First-principles data

Calculations on the recoil ejection of F from the surface of rearranged form of bare monoclinic HfO2(001), then modified (O replaced by 2 F: 0.9 per nm²) (kick along the outward normal to the F atom, which has 2 F-Hf bonds to the surface and is outermost, 1.06 nm² cell at 0 K, one trajectory after a recoil of 8.717 eV) with r²SCAN molecular dynamics (remark: the fragment may still share charge with the slab where its flight was stopped) yield an E$_{⊥}$(F) at t = 5.85 fs of 7.65 eV, an E$_{⊥}$(F) at t = 12.29 fs of 5.89 eV, an E$_{⊥}$(F) at t = 18.37 fs of 4.61 eV, an E$_{⊥}$(F) at t = 26.67 fs of 3.47 eV, an E$_{⊥}$(F) at t = 36.1 fs of 2.68 eV and an E$_{⊥}$(F) at t = 46.57 fs of 2.23 eV.